Simulation summary

amorphous InGaZnO4, In atom (neighbours O at 2.16, 2.18, 2.18, 2.24, 2.24 and 2.26 Å; nearest metal Ga at 2.97 Å; 2.87 Å from the defect) at interstitial H (charge 0; as H on metal; nearest metals Zn at 1.8 Å, Zn at 2.4 Å, Ga at 2.4 Å, In at 2.5 Å and In at 2.9 Å) by DFT-r2SCAN (remark: a learned potential made the glass; this method's Ga and In couplings were 30 to 70% too small in two measured radicals; the isotropic part lacks core polarization; this form is never the stable one in HSE06) -> ¹¹⁵In isotropic hyperfine coupling constant -37.0 MHz, principal hyperfine parameter Aii of ¹¹⁵In (smallest in magnitude) -36.6 MHz, second-strongest principal hyperfine coupling to the indium-115 nucleus -37.0 MHz, largest-magnitude eigenvalue of the In-115 hyperfine matrix -37.4 MHz